First-principles data

Task: estimate the r²SCAN+rVV10 result for the (0001) face of HfO₆Se₂ [R-3, no. 148].
Answer: specific surface energy 0.12 J/m^2